Calculations on the (100) surface of β-BaZn$_{2}$P$_{2}$ (5.9 Å film) with r²SCAN yield an E$_{surf}$ of 0.98 J m⁻².

With r²SCAN, we obtain for the (010) surface of monoclinic In$_{2}$GaAlSb$_{4}$ in Cm, #8 (9.1 Å film) an IP of 4.87 eV.

Calculations on the (11-20) surface of trigonal MgCdZnO$_{3}$ in P3m1, #156 (10.0 Å film) with GGA-PBEsol yield an IP of 5.64 eV.

Calculations on a neutral Zr-on-Hf antisite (8-fold site) in Hf3ZrO8 in I-42m (24-atom cell, from the pure elements) with MACE-MPA-0 (machine-learned potential) yield an E$_{f}$ of 0.61 eV.

With GGA-PBE, we obtain for a neutral vacant Ge site (site 1 of 5) in trigonal Ge$_{5}$Si$_{7}$ in P3m1, #156 (36-atom cell) (remark: doubtful: the moment doesn't fit the electron count, so bands are partly filled on this k-mesh) a cell spin magnetic moment of 0.737 μ_B and a largest atomic spin magnetic moment of 0.300 μ_B.

With rev-vdW-DF2, we obtain for As substituting for Se (site 4 of 4) in Cd7HgSe6Te2 in Amm2 (1 in 12) (remark: doubtful: it includes the strain energy of another functional's geometry) an energy of substitution of 1.91 eV.

Calculations on rhombohedral SnSb$_{2}$Se$_{2}$Te$_{2}$ in R3m, #160 with r2SCAN+rVV10 yield a formation enthalpy of -0.22 eV/atom.

With GGA-PBE, we obtain for the (100) surface of orthorhombic WRuO$_{4}$ in Cmmm, #65 (3.4 Å film) an average distance from each atom to its closest neighbor of 1.928 angstrom, an extent of the slab's atomic coordinates along the surface normal of 2.521 angstrom and a minimum atomic pair distance r$_{min}$ of 1.895 angstrom.